Simulation summary

With rev-vdW-DF2, we obtain for AlCH [P4/nmm] a mass density of 2.02 g/cm^3 and an energy relative to competing phases of 150 meV per atom.

With r2SCAN, we obtain for TiAl (titanium aluminide) [Cmcm] a mass density of 3.80 g/cm^3, a cohesive energy per atom of 4.53 eV atom⁻¹ and a density of states at the Fermi energy of 0.716 per eV per atom. Experimentally, TiAl (L1_0, P4/mmm) has a cohesive energy of 4.51 eV per atom. Experimentally, TiAl (P4/mmm) has a density of 3.9 g/cm³.

Calculations on LiYMo3O8 [P3m1] with LDA yield a mass density of 5.88 g/cm^3. Experiment gives it a density of 5.72 g/cm³ (powder).

Calculations on MnRb<sub>2</sub>Br<sub>4</sub> [I4/mmm] with r²SCAN+U+rVV10 yield a mass density of 3.81 g/cm^3 and an energy relative to competing phases of 10 meV per atom.

With r2SCAN, we obtain for Li<sub>8</sub>GeO<sub>6</sub> [P6<sub>3</sub>cm] a mass density of 2.69 g/cm^3, an energy relative to competing phases of 4 meV per atom and a cohesive energy per atom of 4.31 eV atom⁻¹.

Calculations on Au<sub>2</sub>Ba<sub>3</sub>F<sub>4</sub> [I4/mmm] with r²SCAN+rVV10 yield a mass density of 7.21 g/cm^3, an energy relative to competing phases of 76 meV per atom and a cohesive energy per atom of 4.95 eV atom⁻¹.

With r2SCAN, we obtain for Sn<sub>2</sub>Cs<sub>3</sub>Sb<sub>2</sub>Br [Fmmm] a mass density of 4.26 g/cm^3, an energy relative to competing phases of 17 meV per atom and a cohesive energy per atom of 2.70 eV atom⁻¹.

Calculations on TaHgS<sub>2</sub> [Pmc2<sub>1</sub>] with rev-vdW-DF2 yield a mass density of 8.44 g/cm^3 and a density of states at the Fermi energy of 0.49 per eV per atom.